Calculated properties

1. RuO4 on clean GaAs(110), coverage 0.74 per nm², intact: r2SCAN+rVV10 in VASP (remark: this method missed its lab check; partly dissociated, with a bond stretched by over 18%; a bond of the surface opens) E_ads (negative for stable adsorption) -2.59 eV
2. zinc-blende SiGe (F-43m), vacancy of Ge next to a vacancy of Ge, an ordered alloy, net spin 0 μB at charge 0 and 1 μB at charge -1: DFT (r2SCAN) (remark: the same atoms are lower as another defect; the spin is unsure; may be a broken-symmetry spin state; other motions may carry the capture; such barriers missed their lab check, and real ones can be far lower) Marcus barrier height for electron trapping at the defect with charge 0 0.43 eV
3. hydroxylated wurtzite ZnO(0001), with 5.6 bridging OH per nm², O atom (bonded to 2 H, and to Zn of the surface; donating 2 H bonds to O) of intact adsorbed H2O, coverage 0.92 per nm²: r2SCAN ΔSCF on r2SCAN+rVV10 geometries (remark: the slab has an unscreened polarization field; the slab's own field lowers the top's lines by roughly 0.2 eV against the substrate's; a bond of the surface opens) O 1s core ionization energy (relative to the vacuum level of the surface with no adsorbate, calibrated using one experimental peak) 535.40 eV, O 1s binding energy shift relative to the substrate peak 2.12 eV, initial-state contribution to the O 1s core-level shift relative to the substrate peak 0.44 eV
4. Ru_W–H_ad defect pair in a free-standing trigonal-prismatic (2H) WSe2 monolayer: r2SCAN+rVV10 (remark: the same atoms are lower as another defect; not checked against measurements) formation energy when neutral (from hcp Ru, H2 gas and bcc W) 2.63 eV
5. Fe monomer at an A step (square microfacet) on Au(111): transition-state theory on r2SCAN+rVV10 (remark: this method missed its lab check on barriers; the adatom is metastable, as it's lower once it enters or rearranges the surface; the prefactor is assumed, and may be tenfold off; only a scale, as the barrier is under 3 kT) exchange rate per path for step descent at 25 °C 7.5e+11 s⁻¹, exchange rate per path for step descent at 100 °C 9.2e+11 s⁻¹, exchange rate per path for step descent at 250 °C 1.2e+12 s⁻¹, exchange rate per path for step descent at 400 °C 1.3e+12 s⁻¹
6. reaction Ir(acac)3* + O* → Ir(CH3C(O)CC(CH3)O)(acac)2* + OH* on Ir(211) precovered with 5.5 O per nm², 1.82 nm² cell, acac: acetylacetonate: rev-vdW-DF2 (remark: the layer rearranges into a higher form than its reference, and a lower one may exist; the search may have missed a lower arrangement of the layer) r(C···H) of the scissile bond in the transition structure 1.44 Å, H–O distance in the transition state, forming bond 1.17 Å, magnitude of the imaginary frequency at the transition state in the rigid-slab approximation 1098 cm⁻¹, total net Bader charge of the adsorbed species in the TS geometry -0.24 e, zero-point energy correction to the forward activation energy -0.15 eV
7. gaseous SiHBrI2, name: bromodiiodosilane: binary-encounter-Bethe (BEB) theory on G0W0 levels//ωB97X-D3(BJ) (remark: not checked against measurements) electron-impact ionisation rate coefficient for Maxwellian electrons at kT = 2 eV 7.8e-16 m³/s, electron-impact ionisation rate coefficient for Maxwellian electrons at kT = 3 eV 6e-15 m³/s, electron-impact ionisation rate coefficient for Maxwellian electrons at kT = 5 eV 3.6e-14 m³/s, electron-impact ionisation rate coefficient for Maxwellian electrons at kT = 10 eV 1.6e-13 m³/s
8. m-zirconium oxide, C–Ti defect pair (C_O–Ti_Zr), charge -1, spin 1/2, on the O site with 4 Zr at a mean 2.21 Å, about C1 symmetry, nucleus: O with 3 Zr at 2.10 to 2.23 Å and 1 Ti at 2.42 Å, 2.66 Å from the atom with the most spin: DD-PBE0 on HSE06 geometries (remark: this charge is never the stable one) isotropic hyperfine parameter a for ¹⁷O -14.2 MHz, ¹⁷O dipolar hyperfine coupling T (A∥ = a_iso + 2T) -3.94 MHz, ¹⁷O quadrupole coupling constant -1.12 MHz, site spin magnetisation (Voronoi-cell integration) 0.026 electrons
9. SiO2(101) (α-cristobalite) with a surface F density of 4.9 nm⁻², one impact of a neutral 50 eV Ar atom, incident along the normal, on a line that passes 0.67 Å from F 0.9 Å above the top and 1.21 Å from Si 0.6 Å below the top, slab at 0 K, at the moment of the greatest force on the projectile: HSE06 on r2SCAN geometries (remark: not checked against measurements; one trajectory, not a mean) relative potential energy (reference: substrate at rest, projectile far from the surface) 16.04 eV
10. bare WC(0001), ending in W, ordered monolayer of the amine C10H6F17N (R-NH2 → RNH2*, R = 1H,1H,2H,2H-perfluorodecyl), 2.73 molecules per nm², 1 per cell: rev-vdW-DF2 (remark: this kind of calculation missed its lab check; such tilts were far too large) inclination of the molecular tails to the surface normal 50 deg
11. SiMe3Cl adsorbed on bare 4H-SiC(11-20), coverage 0.93 per nm², intact: ωB97M-V//r2SCAN+rVV10 (remark: the same calculation in r2SCAN+rVV10 missed its lab check; at best metastable, as a reacted form is lower in r2SCAN+rVV10) E_ads (negative for stable adsorption) -1.00 eV
12. amorphous indium gallium zinc oxide with an atomic ratio of In:Ga:Zn = 1:2:1, O atom (bonded to 2 In, 1 Ga and 1 Zn; 3.61 Å from the defect) at an O vacancy (charge +2; the missing O was bonded to 1 In, 1 Ga and 1 Zn; nearest metals Zn at 2.4 Å, Ga at 2.8 Å, In at 2.9 Å, Ga at 3.1 Å and Ga at 3.2 Å): LAK on r2SCAN geometries (remark: such values missed their lab check; a learned potential made the glass) ¹⁷O C_Q 5.18 MHz
13. adsorbate-free Ru(0001), band of the C-H stretch of CH2 bonded to C and three Ru (the lower in wavenumber of 2 such; one mode per cell) at the reacting site after the step ZnEt* → Zn* + Et* (earlier: ZnEt2 dissociates at its bond to Et), 1.0 nm² cell: rev-vdW-DF2 (remark: not checked against measurements; the product may have lower forms) surface-normal component of the infrared intensity per cell 1.5 km/mol
14. amorphous Si2N2O terminated with 1.7 NH2, 3.4 OH and 3.4 NH groups per nm², etch step (*NH)(*O)SiF2 + HF(g) + NH3(g) → (*NH)SiF3 + *OH + NH3(g) (HF breaking the Si-O back bond, with NH3 as the proton's relay; once the site has reacted with 1 HF), at the Si that starts bonded to F at 1.58, F at 1.60, O at 1.62 and N at 1.68 Å, whose 1.62 Å bond breaks, 1.18 nm² cell: RPBE//r2SCAN+rVV10 (remark: not checked against measurements; a better way to the gas may need less; its edge-sharing tetrahedra may be unusually reactive; one patch of a glass that a learned potential made; one site of one small amorphous model; the surface is metastable, as it has a lower form) desorption energy E_des of the volatile product -0.38 eV
15. aluminium nitride, C–Hf defect pair (C_N–Hf_Al), charge -1, spin 1/2, about Cs symmetry, nucleus: Al with 4 N at 1.85 to 1.91 Å, 5.29 Å from the atom with the most spin: r2SCAN on HSE06 geometries (remark: the isotropic part lacks core polarization) ²⁷Al isotropic hyperfine coupling constant 34.4 MHz, ²⁷Al dipolar hyperfine coupling b (A∥ = a_iso + 2b) 1.62 MHz
16. wurtzite ZnO with Co on 25% of the cation sites, stress-free, one quasi-random Zn36Co12O48 cell: r2SCAN+rVV10 (remark: an electronic state is unsure) average volume per cation 23.41 Å3, lattice parameter ratio c/a 1.610, mean wurtzite u value 0.3800, total magnetic moment of the cell (spin only, ferromagnetic initialization) 36 Bohr magnetons
17. cubic elemental silver (Fm-3m, no. 225), interstitial N diffusion, at the highest saddle for diffusion in three dimensions, N next to 4 Ag: DFT (r2SCAN) closest N-Ag contact 2.06 Å, N offset from the nearest ideal Ag position 1.69 Å, jump length of N 1.77 Å
18. aqueous deprotonation reaction [Mn(C2H7O7P2)(H2O)4]⁺ → [Mn(C2H6O7P2)(H2O)4] + H⁺, ligand, in any protonation state: 1-hydroxyethane-1,1-diphosphonate: ωB97M-V/C-PCM//B3LYP-D4 with no outer waters and a literature proton hydration energy (remark: the same calculation in ωB97M-V/SMD missed its lab check) pK_a at 25 °C -3.6
19. amorphous In-Ga-O with In:Ga = 2:1, In atom (with a share of the trapped electrons; neighbours O at 2.17, 2.21, 2.23, 2.34 and 2.37 Å; nearest metal Ga at 3.08 Å; 1.86 Å from the defect) at an O vacancy (charge 0; the missing O was bonded to 2 In and 1 Ga; nearest metals Ga at 1.5 Å, In at 1.9 Å, In at 2.4 Å, In at 3.2 Å and Ga at 3.3 Å): LAK ΔSCF on r2SCAN geometries (remark: not checked against measurements; a learned potential made the glass) XPS chemical shift ΔEb of the In 3d level relative to its mean in the defect-free film -0.46 eV
20. NiAl (Pm-3m), randomly placed W atoms on Al sites, 11.8 per 100 lattice sites, or 24% of the Al sites: DFT (PBEsol) typical W–W NN distance 2.61 Å, typical nearest-neighbor distance from W to Al 2.85 Å, typical nearest-neighbor distance from W to Ni 2.49 Å, typical Al–Al NN distance 2.82 Å, typical nearest-neighbor distance from Al to Ni 2.44 Å, typical Ni–Ni NN distance 2.75 Å
21. InP(110) + 4.1 I/nm² (adsorbed on the bare surface), removal of one surface atom as PI3(g), 1.47 nm² cell: RPBE//r2SCAN+rVV10 (remark: not checked against measurements; a rebuilt layer, which a real surface needn't reach; an upper bound) E_removal (easiest site found, any ligands from the surface) 3.63 eV
22. organosilicate glass (SiCOH) with one methyl group to each Si (modelled as Si22C22O33H66), one Cl2 molecule, at one cell's lowest site, centred 2.36 Å from the nearest atom of the undisturbed glass, closest contact Cl to H 2.66 Å: r2SCAN+rVV10 (remark: not checked against measurements; the glass is a bond-switching model; for the intact gas, which may also react with the glass) energy of solution from the gas phase (negative if energetically favourable) -0.50 eV, E_sol(with ZPE) − E_sol(without ZPE) 0.02 eV
23. amorphous indium gallium zinc oxide with an atomic ratio of In:Ga:Zn = 1:4:1, mean spectrum of 8 random O atoms, defect-free, quenched sample 1, 1 eV broadening, energy scale calibrated to ZnO's measured peak: r2SCAN with a full core hole (remark: not checked against measurements; a learned potential made the glass) maximum cross section σ_max of the sole O K-edge absorption peak 1.14 Mb
24. H-covered Ge(111) with one adatom bound to each topmost Ge, etch step (*Ge)3Ge(CH3) + H2O(g) → (*Ge)2Ge(CH3)(OH) + *GeH (H2O breaking the Ge-Ge back bond), 1.25 nm² cell: HSE06-D3(BJ)//r2SCAN+rVV10 with a ωB97M-V cluster correction (remark: r2SCAN+rVV10 missed its lab check on barriers) activation energy from the adsorbed state 2.30 eV, E(TS) − E(separated reactants) 2.19 eV, reverse barrier height 1.20 eV, effective activation energy Ea,eff (greatest rise from any state to any later state) 2.30 eV